Calculations on the recoil ejection of HfF3 from the surface of rearranged form of fluorinated monoclinic HfO2(-111), with F, then modified (O replaced by 2 F: 0.8 per nm²) (surface-normal impulse toward the vacuum on all of HfF₃, linked to the slab by 3 Hf–F bonds, its Hf located 1.07 Å below the uppermost atom, 1.31 nm² cell at 0 K) with r2SCAN meta-GGA (remark: not checked against measurements) yield an unrelaxed binding energy of HfF₃ (cost of removal as a neutral unit, all atoms fixed) of 9.14 eV.